{"formula": "tetragonal TaW8", "sg": "I4/mmm", "xc": "r2SCAN meta-GGA", "volume per atom [Å3/atom]": 16}
{"formula": "TaNb2Mo3", "sg": "P-3m1", "case": "(10-10) surface", "xc": "r2SCAN meta-GGA", "surface energy γ [J/m^2]": 3.0}
{"formula": "HfTi3NbN5", "sg": "R3m", "xc": "r2SCAN meta-GGA", "magnetization M [Bohr magnetons per atom]": 0.0}
{"formula": "hexagonal Rh6Sn5Bi", "sg": "P-6", "xc": "r2SCAN meta-GGA", "magnetization M [Bohr magnetons per atom]": 0.0}